{"compound": "trigonal Ba3CaSn2O9", "space_group": "P-3m1", "method": "r²SCAN", "atomic volume [Å³/atom]": 15.3}
{"compound": "rhombohedral Cd2AlBiO6", "space_group": "R3", "method": "QSGW", "computed direct gap Eg,dir [eV]": 2.796}